Simulation summary

Compound	Symmetry	System	Method	Result
Co3Si	I4/mmm	As substituting for Si, 1 in 8	DFT-r2SCAN	density of states within about 0.4 eV of the Fermi energy 0.987 states/eV per atom; near-EF spin polarization -61.75 %; total spin magnetic moment of the cell 27.37 μ_B; largest atomic spin magnetic moment 1.639 μ_B
Ta7Mo intermetallic	Pmmm	neutral Ta-on-Mo antisite defect, 32-atom cell, Mo-rich	r²SCAN+D3(BJ)-ATM	defect formation enthalpy ΔHf 0.49 eV